Computed values

formula & space group & case & functional & result \\
\hline
YTe3 & Cmcm & sheet, 2 layers & PBE+D3(BJ) & mean distance to the nearest neighbour 3.094 Å; height between the outermost atoms 21.63 Å; mean spacing of the layers 12.59 Å \\
Co2Cu(10-10) surface & #164 & 6.4 Å film & DFT-PBEsol & mean distance to the nearest neighbour 2.374 Å; distance between the film's outermost nuclei 5.359 Å; shortest distance between two atoms 2.314 Å \\